Computed values

## Ba2Al2Bi3 intermetallic (space group C2/m, monoclinic)
r2SCAN+rVV10 results
mean net atomic charge of Ba from Bader analysis: 1.27 e
mean net atomic charge of Al from Bader analysis: 0.94 e
mean net atomic charge of Bi from Bader analysis: -1.47 e

## VCoAl2 intermetallic (space group P4/mmm, tetragonal)
r2SCAN results
L* value: 76
CIELAB a* (+ red, − green): 3
CIELAB b* (+ yellow, − blue): 5
chroma C*: 6

## C8H5Br2NO4 (space group P21/c, monoclinic)
r2SCAN+rVV10 results
mean C Bader volume: 9.0 Å3
mean H Bader volume: 6.1 Å3
mean O Bader volume: 15.5 Å3
mean N Bader volume: 6.8 Å3
mean Br Bader volume: 33.5 Å3

## zirconium tin selenide Zr3Sn2Se8 (space group C2/m, monoclinic)
r2SCAN+rVV10 results
electron effective mass: 0.46 m_e

## lithium closo-decaborate (Li2B10H10) (space group P6422, hexagonal)
r2SCAN results
stiffness matrix element C11: 29.4 GPa
stiffness matrix element C12: 9.3 GPa
stiffness matrix element C13: 11.5 GPa
stiffness matrix element C33: 43.7 GPa
stiffness matrix element C44: 5.9 GPa

## CrGa2SbO8 (space group Cmmm, orthorhombic)
r2SCAN+U shifted to the HSE06 gap results
n_∞: 2.53
ε_inf: 6.38
n at 589 nm: 3.47
birefringence Δn at long wavelengths: 0.495
optical anisotropy Δn (589 nm): 1.190
absorption threshold for vertical transitions at α = 1 μm⁻¹: 1.82 eV

## copper nickel telluride CuNiTe3 (space group Cmc21, orthorhombic)
r2SCAN results
mean Cu Bader volume: 13.6 Å3
mean Ni Bader volume: 12.9 Å3
mean Te Bader volume: 28.2 Å3

## barium telluride Ba2Te3 (space group P-1, triclinic)
r2SCAN+rVV10 results
hole mass along an axis tilted 14° from [1−11]: 0.39 m_e
hole mass along an axis tilted 21° from [11−1]: 1.0 m_e
hole mass along an axis tilted 7° from [1−1−1]: 3.0 m_e